{"formula": "WSTe", "sg": "R3m, #160", "case": "2D sheet, 4-layer", "xc": "PBE+D3(BJ)", "energy of cleavage [J/m^2]": 0.87}
{"formula": "TiHfGeSi3", "sg": "C2, #5", "xc": "PBE", "formation energy [eV atom⁻¹]": -0.47}
{"formula": "Al2NiNb", "sg": "I-4m2, #119", "xc": "LDA", "remark": "doubtful: it includes the strain energy of another functional's geometry", "formation energy [eV atom⁻¹]": -0.26}
{"formula": "Mo4S3Se5", "sg": "P3m1, #156", "xc": "B3LYP", "theoretical largest gap near E_F [eV]": 1.269, "theoretical occupied-unoccupied gap [eV]": 1.269}
{"formula": "RuNi", "sg": "P4/mmm, #123", "case": "(110)-oriented surface, slab thickness = 9.0 Å", "xc": "PBEsol", "WF [eV]": 4.98}
{"formula": "Sb2Te3", "sg": "R-3m", "case": "neutral Te-on-Sb antisite, under -1% of biaxial strain in the (0001) plane, 35-atom cell", "xc": "HSE06", "total spin magnetic moment of the cell [Bohr magnetons]": 3, "maximum site-projected spin moment [Bohr magnetons]": 0.386}
{"formula": "Ga3As2Sb", "sg": "Imm2", "case": "(100) surface, 8.2 Å film", "xc": "PBEsol", "mean NN distance [Å]": 2.473, "film thickness measured between the outermost atomic centers [Å]": 6.959, "min. internuclear distance [Å]": 2.429}
{"formula": "ZnMgSe2", "sg": "P3m1, #156", "case": "(11-20)-oriented surface, slab thickness = 4.1 Å", "xc": "HSE06@PBE", "EA [eV]": 3.12}
{"formula": "GeCSi8", "sg": "P1", "xc": "PBE", "volume per atom [Å3/atom]": 18.3}
{"formula": "Al2Ga2P3As", "sg": "Pm, #6", "case": "neutral aluminum antisite on the gallium site (site 4 of 4), pure-element reservoirs, 32-atom supercell", "xc": "PET-OMAD-S (machine-learned potential)", "defect formation enthalpy ΔH_f [eV]": -0.26}
{"formula": "low cristobalite (SiO2)", "case": "(001)-oriented surface, slab thickness = 8.6 Å", "xc": "r²SCAN", "EA [eV]": 3.88, "experiment": "SiO2 (phase not stated): electron affinity 0.9 eV"}
{"formula": "ScIn2N3", "sg": "Cmc21", "xc": "r²SCAN", "formation energy [eV atom⁻¹]": -0.72}
{"formula": "GaTlSeTe", "sg": "P-3m1, #164", "case": "2D sheet, 1L", "xc": "PBE+D3(BJ)", "formation energy [eV atom⁻¹]": -0.11}
{"formula": "NbW", "sg": "Cmme", "case": "(010) surface, 6.8 Å film", "xc": "PBEsol", "surface energy σ [J/m^2]": 3.06}
{"formula": "PdPt5Si3", "sg": "C2, #5", "case": "nickel replacing palladium, site fraction 1/4", "xc": "PET-OMat-S (machine-learned potential)", "substitution energy E_sub [eV]": 0.41}
{"formula": "SrBa3S4", "sg": "Pm-3m, #221", "case": "rubidium replacing strontium, site fraction 1/4", "xc": "PET-MAD-S 1.6 (machine-learned potential)", "substitution energy E_sub [eV]": 2.14}